Calculated properties

Crystal & Symmetry & Theory & Theoretical least direct gap by G0W0 with spin-orbit coupling [eV] & Theoretical excess of the least direct gap over the band gap by G0W0 with spin-orbit coupling [eV] \\
\hline
RaIn2P2 & P63/mmc & G0W0 from r2SCAN (with r2SCAN's spin-orbit coupling added) & 0.53 & 0.00 \\